Computed values

Calculations on Pt on Al's site in α-Al2O3 in R-3c (charge +2, spin 1/2, about C1 symmetry, nucleus: Pt with 6 O at 1.90 to 1.98 Å, part of the defect and with the most spin) with DD-PBE0 on HSE06 geometries (remark: transition-metal guests' couplings missed their lab check; the orbital term is left out, and may be large) yield an anisotropic ¹⁹⁵Pt hyperfine coupling constant b (A∥ = a + 2b) of -173 MHz.